Computed values

1. Co<sub>6</sub>AlGe [P4/mmm]: DFT (r2SCAN) plasma frequency 5.89 eV, rms Fermi velocity 6.32 ×10⁵ m/s, resistivity times mean free path 11.4 ×10⁻¹⁶ Ω m², lowest plasma frequency 5.65 eV, highest plasma frequency 6.01 eV, resistivity times mean free path along best axis 11.2 ×10⁻¹⁶ Ω m²
2. Ba<sub>2</sub>PmMoO<sub>6</sub> [C2/m]: r2SCAN+U formation energy -3.01 eV per atom